First-principles data

Task: estimate the r²SCAN result for the (10-10) surface plane of Fe2Co2PtNi intermetallic (space group P-3m1) (14.0 Å film).
Answer: net magnetic moment μ 1.79 μB/atom

Task: estimate the r²SCAN result for a neutral Pd vacancy (site 1 of 2) in La8PtPd5 (space group I-4) (28-atom cell).
Answer: DOS near EF (about ±0.4 eV) 0.962 states/eV per atom

Task: estimate the GGA-PBEsol result for a (100) thin film of YZnSn2 intermetallic (about 9 Å thick, with Ge for the outermost Sn).
Answer: workfunction 3.91 eV

Task: estimate the r²SCAN result for a neutral missing hafnium atom in hafnium zirconium chromium nitride (HfZr2CrN4) (space group I-4m2) (32-atom cell, from the pure elements).
Answer: formation enthalpy 3.22 eV

Q: What does r2SCAN+rVV10 give for a neutral missing aluminum atom (site 1 of 4) in ordered Sc0.5Al0.5N (space group Pm) (32-atom cell) (remark: doubtful: the run may have ended in a false, metastable or unconverged electronic or spin state)?
A: The net spin magnetic moment per cell is 3 Bohr magnetons and the largest on-site spin moment is 0.620 Bohr magnetons.

Q: What does HSE give for ordered Ga0.75Al0.25As0.875Sb0.125 (space group Pmm2)?
A: The calculated largest eigenvalue gap in the neighborhood of the Fermi level is 1.355 eV and the calculated E_LUMO − E_HOMO is 1.355 eV.

Task: estimate the rev-vdW-DF2 result for an isolated sheet of GeSbSe (space group C2/m) (2 layers) (remark: doubtful: the gap is so narrow that the bands may be crossed or inverted).
Answer: calculated minimum direct band gap 0.520 eV

Task: estimate the HSE result for the (010) surface plane of MnCu2Zn6 intermetallic (space group C2/m) (5.7 Å film) (remark: not the ground state; doubtful: it includes the strain energy of another functional's geometry).
Answer: specific surface energy 1.08 J m-2

Q: What does SevenNet-l3i5 (machine-learned potential) give for strontium chromium manganese fluoride (SrCrMn2F8) (space group Cmmm) (remark: not the ground state)?
A: The Voigt–Reuss–Hill shear modulus is 20.43 GPa, the polycrystalline Young's modulus (Hill) is 55.52 GPa, the isotropic Poisson ratio (VRH) is 0.358, the polycrystalline longitudinal elastic wave velocity vl is 5.030 km/s, the vt (polycrystal) is 2.363 km/s and the Debye temperature from elastic wave velocities is 319.8 K.

Q: What does HISS give for Al6PAs3Sb2 (space group P3m1)?
A: The calculated largest eigenvalue gap in the neighborhood of the Fermi level is 1.505 eV and the calculated E_LUMO − E_HOMO is 1.505 eV.

Q: What does HSE give for an aluminum substitutional on zinc in lead tin zinc sulfide (PbSn2ZnS4) (space group P1) (1 in 4)?
A: The calculated largest eigenvalue gap in the neighborhood of the Fermi level is 1.489 eV and the calculated E_LUMO − E_HOMO is 0.000 eV.

Q: What does r2SCAN+rVV10 give for ScTa2VRu4 (space group P4/mmm)?
A: The net magnetic moment μ is 0.22 μB/atom.

Q: What does GGA-PBEsol give for titanium chromium copper telluride (Ti2Cr2CuTe8) (space group Imm2)?
A: The average volume per atom is 24.9 Å^3/atom.

Q: What does HSE give for an aluminum substitutional on silicon in SrCaSiO4 (calcium strontium orthosilicate) (space group P21/m) (1 in 4)?
A: The calculated largest eigenvalue gap in the neighborhood of the Fermi level is 4.169 eV, the calculated E_LUMO − E_HOMO is 1.970 eV, the net spin magnetic moment per cell is 1 Bohr magnetons and the largest on-site spin moment is 0.725 Bohr magnetons.

Q: What does optB88-vdW give for a tellurium substitutional on aluminum in Rh2O3(II)-type alumina (12.5% Te) (remark: doubtful)?
A: The net spin magnetic moment per cell is 0.124 Bohr magnetons and the largest on-site spin moment is 0.053 Bohr magnetons.

Q: What does LDA give for the (001) surface plane of bismuth gallium oxide (Bi3GaO6) (space group P21/c) (4.1 Å film) (remark: doubtful: it includes the strain energy of another functional's geometry)?
A: The specific surface energy is 1.45 J m-2.

Task: estimate the DD-PBE0 result for Li substituting for Pt in Rb2PtTe2 (space group C2/m) (1 in 7).
Answer: calculated largest eigenvalue gap in the neighborhood of the Fermi level 1.365 eV, calculated E_LUMO − E_HOMO 0.300 eV and largest on-site spin moment 0.083 Bohr magnetons

Task: estimate the r²SCAN result for a gold substitutional on zinc (site 2 of 2) in cadmium zinc sulfide (CdZn2S3) (space group P63mc) (1 in 16).
Answer: cell length a 3.907 Å, unit-cell parameter c 19.54 Å, average of the 4 shortest interatomic distances from the doping site 2.481 Å and change in cell volume per atom 0.526 %

Q: What does MS1 give for Co2NiTe6 (space group P-31m)?
A: The calculated band gap Eg is 0.00 eV.

Task: estimate the r²SCAN result for the (001) surface plane of titanium cobalt nickel silicide (TiCoNi2Si2) (space group P21/m) (13.9 Å film).
Answer: average nearest-neighbor distance 2.304 Å, distance between the top and bottom atomic planes of the slab 12.99 Å and shortest interatomic distance d_min 2.189 Å

Task: estimate the r²SCAN result for Sb substituting for Zn in Cd3ZnSSe3 (space group Amm2) (1 in 4).
Answer: cell length a 4.346 Å, b-axis lattice constant 8.514 Å, unit-cell parameter c 11.74 Å, average of the 4 shortest interatomic distances from the doping site 2.797 Å and change in cell volume per atom 2.940 %

Q: What does TASK give for barium tin sulfide (Ba4SnS5) (space group I4/m)?
A: The median of the optical transition energies is 6.278 eV.

Q: What does HISS give for neutral oxygen in an interstitial position in MnCu4Sn intermetallic (space group Cm) (36-atom cell)?
A: The net spin magnetic moment per cell is 0.241 Bohr magnetons and the largest on-site spin moment is 4.563 Bohr magnetons.

Task: estimate the r²SCAN result for the (001) surface plane of tantalum rhodium silicide (TaRhSi) (space group Pnma) (10.9 Å film).
Answer: workfunction 4.19 eV

Task: estimate the HSE result for a gallium substitutional on silicon in ZnCu2SiS2Se2 (space group Fmm2) (1 in 4) (remark: doubtful: it includes the strain energy of another functional's geometry).
Answer: substitutional energy 0.36 eV

Q: What does r²SCAN give for the (100) surface plane of Co2NiAl5 intermetallic (space group I4mm) (9.9 Å film)?
A: The workfunction is 4.57 eV.

Task: estimate the MACE-MPA-0 (machine-learned potential) result for a neutral missing sodium atom (site 3 of 3) in Na5H4F (space group R-3m) (30-atom cell, from the pure elements).
Answer: formation enthalpy 1.14 eV

Q: What does LDA give for an yttrium substitutional on titanium in TiGeSe6 (space group P-1) (1 in 4) (remark: doubtful)?
A: The net spin magnetic moment per cell is 0.000 Bohr magnetons and the largest on-site spin moment is 0.000 Bohr magnetons.

Q: What does MS-PBEl give for the (100) surface plane of Y3Pd2 intermetallic (space group P4/mbm) (7.7 Å film) (remark: doubtful: it includes the strain energy of another functional's geometry)?
A: The specific surface energy is 1.20 J m-2.

Task: estimate the MACE-MPA-0 (machine-learned potential) result for a neutral missing rubidium atom in Laves phase Bi2Rb (24-atom cell, Bi-rich).
Answer: formation enthalpy 0.38 eV

Q: What does r²SCAN give for NbCo3 intermetallic (space group Pmmn)?
A: The calculated band gap Eg is 0.00 eV.

Q: What does r2SCAN+rVV10 give for the (001) surface plane of CrSbS3 (chromium antimony trisulfide) (space group Pnma) (6.3 Å film)?
A: The largest on-site spin moment is 2.909 Bohr magnetons.